Simulation summary

| formula | symmetry | system | method | remark | result |
|---|---|---|---|---|---|
| amorphous Al2O3 with 7.2 OH/nm² | - | reaction SiH3(nBu) → SiH2(nBu)* + H* (SiH3(nBu) = butylsilane), cell footprint 1.11 nm² | ωB97M-V//r2SCAN+rVV10 | not checked against measurements; one patch of a glass that a learned potential made; the product is barely a minimum; the slab has a lower form | ΔE_rxn (separated reactants → adsorbed products) 0.00 eV |
| clean Mo(110) | - | tricarbonyl(cycloheptatriene)molybdenum adsorbed on a full inhibitor layer of pyridine (bound by pyridine → C5H4N* + ½ H2; 4.6 per nm²), less one molecule per cell,, cell footprint 1.54 nm² | transition-state theory on rev-vdW-DF2//r2SCAN+rVV10 | not checked against measurements; with estimated vibrations | Arrhenius E_des for intact molecular desorption at 250 °C 0.56 eV; lg(k_des/s⁻¹), molecular desorption, T = 150 °C 11.3; lg(k_des/s⁻¹), molecular desorption, T = 250 °C 12.6 |
| a-InGaZnO4 at a low density of 5.24 g/cm³ | - | O atom (bonded to 1 In and 2 Ga at 1.79 to 2.21 Å), non-defective cell, melt-quench realization 2 | LAK on r2SCAN geometries | such values missed their lab check; a learned potential made the glass; the sign means little, as η is near 1 | C_Q (e²qQ/h) of ¹⁷O 3.84 MHz |
| pair of neutral Ag and Os atoms in vacuum | - | lowest electronic state found, relative to the separated-atom limit | scalar-relativistic PBE0 | not checked against measurements | V(r = 0.9 Å) 422.6 eV; V(r = 1 Å) 258.4 eV |
| niobium nickel phosphide NbNiP2 | Pnma | at the r2SCAN equilibrium geometry, lattice constants ordered b < a < c | r2SCAN with spin–orbit coupling | - | areal ballistic conductance for transport normal to the (001) plane 0.243 ×10¹⁵ S/m²; areal ballistic conductance for transport normal to the (100) plane 0.298 ×10¹⁵ S/m²; areal ballistic conductance for transport normal to the (010) plane 0.282 ×10¹⁵ S/m²; areal ballistic conductance for transport normal to the (110) plane 0.299 ×10¹⁵ S/m²; areal ballistic conductance for transport normal to the (101) plane 0.300 ×10¹⁵ S/m²; areal ballistic conductance for transport normal to the (011) plane 0.279 ×10¹⁵ S/m² |
| anatase-type TiO2 with Ti-site co-doping by 1 In and 1 P per 8 formula units | - | clamped single-domain crystal at 0 K, lowest-energy atomic arrangement found, optimized at zero stress, space group Cm, referred to ideal anatase axes a ≤ b | r2SCAN+rVV10 with PBEsol's Born charges and ε∞ | this method missed its lab check; the cell is polar, so this may be a frozen ferroelectric's response | εr along a between E = −1 and +1 MV/cm 40.9; induced dipole moment per unit volume along a at 1 MV/cm 3.53 μC cm⁻²; stored energy density at 1 MV/cm along a 1.75 J/cm³ |
| an extra Mo atom in organosilicate glass (SiCOH) with CH2 as a quarter of its bridges | - | charge +3, Fermi level at mid-gap, mean over cells' lowest sites | PBEsol on r2SCAN geometries | not checked against measurements; the glass is a bond-switching model | E_sol (ref. bulk Mo) 10.15 eV; formation energy with μ_Mo set to the energy of an isolated Mo atom 3.04 eV |
| zinc-blende BP | F-43m | N on P's site, neutral, 1e20 defects/cm³ | r2SCAN + T-matrix and Boltzmann transport | this method missed its lab check | mean defect scattering rate of 1.5 THz phonons 0.012 ns⁻¹; mean defect scattering rate of 2 THz phonons 0.038 ns⁻¹; mean defect scattering rate of 3 THz phonons 0.19 ns⁻¹; mean defect scattering rate of 4 THz phonons 0.57 ns⁻¹; mean defect scattering rate of 6 THz phonons 3.7 ns⁻¹; mean defect scattering rate of 8 THz phonons 23 ns⁻¹ |
| a-MoO3 surface (4.1 OH nm⁻²) representing the native oxide of molybdenum | - | reaction HfCp(NMe2)3 → Hf(C5H5)(NMe2)2* + NMe2* (HfCp(NMe2)3 = (cyclopentadienyl)tris(dimethylamido)hafnium), cell footprint 1.46 nm² | optB88-vdW//r2SCAN+rVV10 | not checked against measurements; one patch of a glass that a learned potential made | ΔEr for forming the adsorbed products from the non-interacting reactants, with the surface annealed -2.04 eV |
| the aqueous conversion of [Si(C4H4O5)(OH)2(H2O)] (trigonal bipyramidal, singlet, ligand bound by 1 alcohol O and 1 carboxyl O, protonated at carboxyl O) to [Si(C4H5O5)(OH)3] (tetrahedral, singlet, ligand bound by 1 alcohol O, protonated at carboxyl O ×2) | - | balanced by liquid water; ligand, in any protonation state: L-malate | ωB97M-V/SMD//B3LYP-D4 with 12 explicit outer waters and a learned potential's vibrations | not checked against measurements; unsure by about 10 kJ/mol | ΔG°(25 °C) 9.0 kJ/mol |
| dissociation of adsorbed HCO into adsorbed CO and H on Ir(111) | - | - | r2SCAN+rVV10//rev-vdW-DF2 | not checked against measurements | energy change of the surface reaction, each species adsorbed on its own -1.16 eV |
| Ru | P63/mmc | under isotropic tensile stress | DFT-r2SCAN | not checked against measurements; in r2SCAN an instability sets in before the peak | ideal hydrostatic tensile strength (first maximum of the true stress) 49.4 GPa; mean linear engineering strain corresponding to the ideal strength 14 %; ratio of theoretical strength to triaxial modulus 3B 0.049 |
| pair of neutral Ar and Fe atoms in vacuum | - | lowest-lying state found, rV(r)/(Z_1Z_2) in atomic units | scalar-relativistic r2SCAN | not checked against measurements | Coulomb screening factor for atoms 0.5 Å apart 0.0674; Coulomb screening factor for atoms 0.6 Å apart 0.0464; Coulomb screening factor for atoms 0.7 Å apart 0.0300; Coulomb screening factor for atoms 0.8 Å apart 0.0197; Coulomb screening factor for atoms 0.9 Å apart 0.0138; Coulomb screening factor for atoms 1 Å apart 0.0101 |
| reaction of WO2Cl2 with Si2H6 to form WO2(SiH3)Cl and SiH3Cl in the gas phase | - | - | ωB97M-V//ωB97X-D3(BJ) | not checked against measurements; DFT didn't confirm the whole path; part of the path wasn't followed, so the barrier may be higher | 298 K enthalpy of the transition structure on the singlet PES relative to infinitely separated reactants 128.5 kJ/mol |
| monoclinic P21/c ZrO2 co-doped with Ga (6.25%) and Ta (6.25%) on the cation sublattice | - | fully relaxed Zr28Ga2Ta2O64 supercell, one special quasi-random structure | DFT (LDA) | not checked against measurements | E − E_Pca2_1 -36.6 meV per formula unit |
| a-In–Ga–Zn–O with cation ratio In:Ga:Zn = 3:1:1 | - | O atom (bonded to 1 In, 1 Ga and 1 Zn at 1.87 to 2.10 Å), non-defective cell, melt-quench realization 4 | LAK on r2SCAN geometries | such values missed their lab check; a learned potential made the glass | C_Q (e²qQ/h) of ¹⁷O 3.94 MHz |
| gaseous GaF(OH)2 | - | name: fluorodihydroxogallium | binary-encounter-Bethe (BEB) theory on Hartree-Fock orbitals with an ωB97M-V threshold | not checked against measurements | k_ion (Maxwellian electrons, kBT = 2 eV) 3.6e-17 m³/s; k_ion (Maxwellian electrons, kBT = 3 eV) 4.7e-16 m³/s; k_ion (Maxwellian electrons, kBT = 5 eV) 4.5e-15 m³/s; k_ion (Maxwellian electrons, kBT = 10 eV) 3.2e-14 m³/s |
| dissociative attachment process e + BCl3(OH2) → Cl⁻ + BCl2(OH2) in the gas phase | - | - | CCSD(T)//ωB97X-D3(BJ) | not checked against measurements | reaction threshold energy from thermochemistry at 0 K 1.43 eV |
| amorphous In-Ga-Zn oxide (In:Ga:Zn = 2:3:1) | - | O atom (bonded to 2 Ga and 1 Zn; 2.38 Å from the defect) at an O vacancy holding two H (charge +2; as one H on metal and a hydroxyl; the missing O was bonded to 1 In and 2 Ga; nearest metals Ga at 2.0 Å, In at 2.0 Å, Ga at 2.5 Å, Zn at 3.5 Å and Ga at 3.5 Å) | DFT-r2SCAN | not checked against measurements; a learned potential made the glass; without the cell's charged background, about 0.2 eV higher per unit of positive charge; with the core hole its sign may differ | initial-state O 1s core-level binding energy shift relative to the O average in the defect-free film -0.13 eV; initial-state O 1s core-level binding energy shift relative to the same atom in the defect-free structure 0.22 eV |
| breaking of the Ge-O bond in a cluster model of SiGe oxide, Ge(OH)3-OSi(OH)3, on reaction with HCl in the aqueous phase | - | associative mechanism, 3 additional explicit waters, preformed etchant complex at 1 mol/L | ωB97M-V/SMD//B3LYP-D4 | this method missed its lab check | ΔG of the product complex vs. separated reactants (25 °C) 11.8 kJ/mol |
| gaseous Mo(CNMe)⁻ | - | quartet, anion of: (methyl isocyanide)molybdenum | ωB97M-V//ωB97X-D3(BJ) | spin-contaminated | electronic energy of the S = 5/2 state relative to the S = 3/2 state 0.31 eV |
| amorphous HfO2 with 6.7 OH per nm² | - | reaction [C5H7O2]* + Hf(MeCp)2Me(OMe) → Me* + [C5H7O2]Hf(MeCp)2(OMe)* (Hf(MeCp)2Me(OMe) = methoxo(methyl)bis(methylcyclopentadienyl)hafnium) at a full inhibitor layer of acetylacetone (enol) (bound by Hacac + OH* → C5H7O2* + H2O; 3.3 per nm²), 1.19 nm² cell | rev-vdW-DF2//r2SCAN+rVV10 | not checked against measurements; a product has no bond to the surface, and might desorb; one patch of a glass that a learned potential made | ΔE_rxn (separated reactants → adsorbed products) 0.07 eV |
| HfAl2O5 in the amorphous state | - | reaction Al-O + H2O → Al-OH + H-O of one molecule with one Al-O bond, for cleavage of one typical Al–O bond of length 1.77 Å, Al center bound to 4 O, departing O bound to 2 Al and 1 Hf, angles at O of 113° and 142° to the bond | r2SCAN+rVV10 | not checked against measurements; a learned potential made the glass; other bonds change too; the search is unsure in glasses with a metal | reactant complex energy with respect to the isolated molecule and the empty glass 0.31 eV |
| a-In–Ga–Zn–O with cation ratio In:Ga:Zn = 1:1:4 | - | O atom (bonded to 4 Zn; 2.95 Å from the defect) at interstitial H (charge +1; as a hydroxyl; nearest metals Ga at 2.5 Å, Zn at 2.5 Å, Zn at 2.6 Å, Zn at 2.7 Å and In at 2.8 Å) | HSE06 on r2SCAN geometries | such values missed their lab check; a learned potential made the glass | C_Q (e²qQ/h) of ¹⁷O 2.95 MHz |